Simulation summary

With DFT (r2SCAN), we obtain for Ag2SbTeSe4 (space group No. 15) a nearest-neighbour Ag–Se distance of 2.63 Å, a nearest-neighbour Te–Se distance of 2.80 Å and a nearest-neighbour Sb–Se distance of 2.90 Å.
Calculations on the lanthanum cobalt boride La3Co13B2 (space group No. 191) with DFT (r2SCAN) yield a nearest-neighbour Co–B distance of 2.06 Å, a shortest Co–Co distance of 2.40 Å and a nearest-neighbour La–Co distance of 2.95 Å.
Calculations on Hf4NiZn3 intermetallic (space group No. 123) with DFT (r2SCAN) yield a nearest-neighbour Hf–Ni distance of 2.76 Å and a nearest-neighbour Hf–Zn distance of 2.83 Å.
Calculations on C13H10O3 (space group No. 2) with r2SCAN+rVV10 yield a nearest-neighbour C–H distance of 1.08 Å, a nearest-neighbour C–O distance of 1.22 Å and a shortest C–C distance of 1.36 Å.